Formula & Symmetry & Case & Theory & Remark & Result \\
\hline
Sc2InGaN4 & Pmmm & C substituting for N (next to 2 Ga and 4 Sc), 1 in 16 & DFT-PBEsol & - & substitution energy 3.91 eV \\
MgFe2 & P63/mmc & (10-10) surface, 8.3 Å film & PBEsol+DMFT & - & largest lasting moment of a d shell in the paramagnet 2.453 μB; largest instantaneous moment of a d shell 2.651 μB \\
YNi2CuGa4 & R-3m & (11-20) surface plane, film thickness 4.1 Å & vdW-DF2 & - & calculated band gap 0.00 eV \\
Fr3Bi & Fm-3m & Sn at the Bi position, substitution level 1/8 & r2SCAN+SOC & doubtful: it includes the strain energy of another functional's geometry & substitution energy 1.62 eV \\
BaPdAgSb2 & P4/nmm & - & r2SCAN+SOC & - & density of states within about 0.4 eV of the Fermi level 0.361 states/eV per atom \\
Pd3Cu7 & C2/m & (100) surface, 19.3 Å film & hybrid DFT (HSE06) & doubtful & work function 4.25 eV \\
Gd2NCl3 & Pbcn & neutral Cl vacancy (4-fold site), cell size N_atoms = 24 & DFT-PBEsol & - & net spin moment of the cell 55 μB; largest spin moment on one atom 6.783 μB \\
Ca5LaN4 & C2/m & - & PET-OMat-S (machine-learned potential) & - & lowest optical phonon at the zone centre (negative if imaginary) 80.14 cm⁻¹ \\